Calculated properties

BEEF-vdW on rev-vdW-DF2 geometries gives an ordered monolayer of the thiol C12H23F3S (R-SH → RS* + ½ H2, R = 12,12,12-trifluorododecyl) on bare Cu(100) surface (3.94 molecules per nm², 1 per cell) (remark: this kind of calculation missed its lab check; without the metal adatoms that real thiolates bind; such changes were mostly too negative) an overlayer-induced change in work function ΔW of -0.20 eV.
r²SCAN+rVV10 on rev-vdW-DF2 geometries predicts that an ordered monolayer of the sulfonic acid C6H6O3S (R-SO3H → RSO3* + ½ H2, R = phenyl) on bare W(110) surface (4.04 molecules per nm², 2 per cell) (remark: this kind of calculation missed its lab check; such changes were mostly too negative) has an overlayer-induced change in work function ΔW of -3.38 eV.
BEEF-vdW on rev-vdW-DF2 geometries gives an ordered monolayer of the sulfonic acid C18H38O3S (R-SO3H → RSO3* + ½ H2, R = octadecyl) on bare Co(0001) surface (4.76 molecules per nm², 1 per cell) (remark: this kind of calculation missed its lab check; such changes were mostly too negative) an overlayer-induced change in work function ΔW of -1.82 eV.
optB88-vdW on rev-vdW-DF2 geometries gives an ordered monolayer of the aminosilane C16H21NSi (O-H* + R-SiMe2(NMe2) → O-SiMe2R* + HNMe2, R = biphenyl-4-yl) on (101)-oriented α-cristobalite SiO2 with 4.9 × 10¹⁴ single ≡Si-OH groups per cm² (2.45 molecules per nm², 2 per cell) (remark: this kind of calculation missed its lab check; such changes were mostly too negative) a ΔΦ (vacuum level shift, no band bending) of -0.69 eV.
BEEF-vdW on rev-vdW-DF2 geometries predicts that an ordered monolayer of the phosphonic acid C10H6F17O3P (R-PO(OH)2 → RPO3* + H2, R = 1H,1H,2H,2H-perfluorodecyl) on pristine TiN(100) (2.8 molecules per nm², 1 per cell) (remark: this kind of calculation missed its lab check; such changes were mostly too negative) has an overlayer-induced change in work function ΔW of 2.53 eV.
BEEF-vdW on rev-vdW-DF2 geometries gives an ordered monolayer of the sulfonic acid C12H26O3S (R-SO3H → RSO3* + H*, R = dodecyl, H* on a surface anion) on unmodified WO3(001) in the monoclinic phase (3.69 molecules per nm², 2 per cell) (remark: this kind of calculation missed its lab check; such changes were mostly too negative; protons moved, so the layer isn't quite the equation's product) a ΔΦ (vacuum level shift, no band bending) of -0.65 eV.
r²SCAN+rVV10 on rev-vdW-DF2 geometries gives an ordered monolayer of the carboxylic acid C7H6O2 (R-COOH → RCOO* + H*, R = phenyl, H* on a surface anion) on bare α-Al2O3(0001) (5.11 molecules per nm², 2 per cell) (remark: this kind of calculation missed its lab check; such changes were mostly too negative) a ΔΦ (vacuum level shift, no band bending) of -1.69 eV.
BEEF-vdW on rev-vdW-DF2 geometries gives an ordered monolayer of the thiol C11H25NS (R-SH → RS* + ½ H2, R = 11-aminoundecyl) on bare Ru(0001) surface (4.54 molecules per nm², 2 per cell) (remark: this kind of calculation missed its lab check; such changes were mostly too negative) an overlayer-induced change in work function ΔW of -1.91 eV.
r²SCAN+rVV10 on rev-vdW-DF2 geometries gives an ordered monolayer of the thiol C12H23F3S (R-SH → RS* + H*, R = 12,12,12-trifluorododecyl, H* on a surface anion) on pristine Cu2O(111) (2.15 molecules per nm², 2 per cell) (remark: this kind of calculation missed its lab check; such changes were mostly too negative; a non-stoichiometric surface may be more stable; includes a rearrangement of the surface) a ΔΦ (vacuum level shift, no band bending) of -0.42 eV.
BEEF-vdW on rev-vdW-DF2 geometries gives an ordered monolayer of the thiol C11H24OS (R-SH → RS* + ½ H2, R = 11-hydroxyundecyl) on bare Mo(110) surface (4.77 molecules per nm², 1 per cell) (remark: this kind of calculation missed its lab check; such changes were mostly too negative) an overlayer-induced change in work function ΔW of -2.55 eV.
optB88-vdW on rev-vdW-DF2 geometries predicts that an ordered monolayer of the thiol C11H25NS (R-SH → RS* + H*, R = 11-aminoundecyl, H* on a surface anion) on bare monoclinic HfO2(-111) (2.29 molecules per nm², 1 per cell) (remark: this kind of calculation missed its lab check; such changes were mostly too negative) has a ΔΦ (vacuum level shift, no band bending) of -1.51 eV.
rev-vdW-DF2 predicts that an ordered monolayer of the phosphonic acid C12H27O3P (R-PO(OH)2 → RPO3H* + H*, R = dodecyl, H* on a surface anion) on bare wurtzite ZnO(10-10) (3.98 molecules per nm², 2 per cell) (remark: this kind of calculation missed its lab check; such changes were mostly too negative; a proton has passed between the heads, so the equation gives their average form) has a ΔΦ (vacuum level shift, no band bending) of -0.11 eV.